Simulation summary

Mg2NiSc in Cmcm, orthorhombic was studied in r2SCAN, where its plasma energy equals 4.27 eV, its RMS Fermi velocity equals 4.44 ×10⁵ m/s, its ρ0λ product equals 12.7 ×10⁻¹⁶ Ω m², its lowest plasma frequency ωp equals 3.93 eV, its plasma frequency along the direction where it is highest equals 4.79 eV and its resistivity–mean free path product along the best axis equals 10.4 ×10⁻¹⁶ Ω m².

AlSi3Sr4 in Pmm2, orthorhombic was studied in r2SCAN, where its plasma energy equals 2.14 eV, its RMS Fermi velocity equals 4.48 ×10⁵ m/s, its ρ0λ product equals 51.6 ×10⁻¹⁶ Ω m², its lowest plasma frequency ωp equals 0.39 eV, its plasma frequency along the direction where it is highest equals 2.77 eV and its resistivity–mean free path product along the best axis equals 28.7 ×10⁻¹⁶ Ω m².

Within r2SCAN, AlBe2Zr2 in P4/mbm, tetragonal is found to have a plasma energy of 3.36 eV, an RMS Fermi velocity of 3.59 ×10⁵ m/s, a ρ0λ product of 16.2 ×10⁻¹⁶ Ω m², a lowest plasma frequency ωp of 3.32 eV, a plasma frequency along the direction where it is highest of 3.42 eV and a resistivity–mean free path product along the best axis of 15.2 ×10⁻¹⁶ Ω m².

Ga2Mn2Si in P-3m1, trigonal was studied in r2SCAN, where its plasma energy equals 4.44 eV, its RMS Fermi velocity equals 5.15 ×10⁵ m/s, its ρ0λ product equals 13.9 ×10⁻¹⁶ Ω m², its lowest plasma frequency ωp equals 3.52 eV, its plasma frequency along the direction where it is highest equals 4.83 eV and its resistivity–mean free path product along the best axis equals 11.8 ×10⁻¹⁶ Ω m².

P2Rh5SnY in P4/mmm, tetragonal was studied in r2SCAN, where its plasma energy equals 1.99 eV, its RMS Fermi velocity equals 2.95 ×10⁵ m/s, its ρ0λ product equals 41.1 ×10⁻¹⁶ Ω m², its lowest plasma frequency ωp equals 1.11 eV, its plasma frequency along the direction where it is highest equals 2.31 eV and its resistivity–mean free path product along the best axis equals 31.2 ×10⁻¹⁶ Ω m².

Within r2SCAN, Cu2Rb2S4Sc in C2/m, monoclinic is found to have a plasma energy of 1.70 eV, an RMS Fermi velocity of 2.77 ×10⁵ m/s, a ρ0λ product of 48.6 ×10⁻¹⁶ Ω m², a lowest plasma frequency ωp of 0.20 eV, a plasma frequency along the direction where it is highest of 2.39 eV and a resistivity–mean free path product along the best axis of 26.5 ×10⁻¹⁶ Ω m².

PdCrTeO6 in P42nm was studied in r2SCAN, where its plasma energy equals 2.11 eV, its RMS Fermi velocity equals 3.59 ×10⁵ m/s, its ρ0λ product equals 41.2 ×10⁻¹⁶ Ω m², its lowest plasma frequency ωp equals 0.15 eV, its plasma frequency along the direction where it is highest equals 2.58 eV and its resistivity–mean free path product along the best axis equals 27.5 ×10⁻¹⁶ Ω m².

In4La3Mg7 in C2/m, monoclinic was studied in r2SCAN, where its plasma energy equals 2.38 eV, its RMS Fermi velocity equals 4.01 ×10⁵ m/s, its ρ0λ product equals 37.8 ×10⁻¹⁶ Ω m², its lowest plasma frequency ωp equals 2.03 eV, its plasma frequency along the direction where it is highest equals 2.77 eV and its resistivity–mean free path product along the best axis equals 29.0 ×10⁻¹⁶ Ω m².

C2InNb4S in P-6m2, hexagonal was studied in r2SCAN, where its plasma energy equals 4.39 eV, its RMS Fermi velocity equals 5.58 ×10⁵ m/s, its ρ0λ product equals 15.1 ×10⁻¹⁶ Ω m², its lowest plasma frequency ωp equals 2.10 eV, its plasma frequency along the direction where it is highest equals 5.17 eV and its resistivity–mean free path product along the best axis equals 11.2 ×10⁻¹⁶ Ω m².

Within r2SCAN, C3MoWY2 in Cm, monoclinic is found to have a plasma energy of 2.60 eV, an RMS Fermi velocity of 3.11 ×10⁵ m/s, a ρ0λ product of 25.0 ×10⁻¹⁶ Ω m², a lowest plasma frequency ωp of 2.11 eV, a plasma frequency along the direction where it is highest of 2.99 eV and a resistivity–mean free path product along the best axis of 19.5 ×10⁻¹⁶ Ω m².

Cu6Pd5Pt in C2/m, monoclinic was studied in r2SCAN, where its plasma energy equals 6.08 eV, its RMS Fermi velocity equals 6.46 ×10⁵ m/s, its ρ0λ product equals 9.35 ×10⁻¹⁶ Ω m², its lowest plasma frequency ωp equals 5.32 eV, its plasma frequency along the direction where it is highest equals 6.45 eV and its resistivity–mean free path product along the best axis equals 8.05 ×10⁻¹⁶ Ω m².

Ag2Au9Ge in P4/mmm, tetragonal was studied in r2SCAN, where its plasma energy equals 5.74 eV, its RMS Fermi velocity equals 7.81 ×10⁵ m/s, its ρ0λ product equals 12.8 ×10⁻¹⁶ Ω m², its lowest plasma frequency ωp equals 5.52 eV, its plasma frequency along the direction where it is highest equals 5.84 eV and its resistivity–mean free path product along the best axis equals 12.5 ×10⁻¹⁶ Ω m².